Computed values

At the optB88-vdW level, NbMo2TiO8 in #71 shows a density of states within about 0.4 eV of the Fermi energy of 0.440 states/eV per atom.
According to revTPSS, MnCoS in F-43m has a calculated energy band gap of 0.00 eV.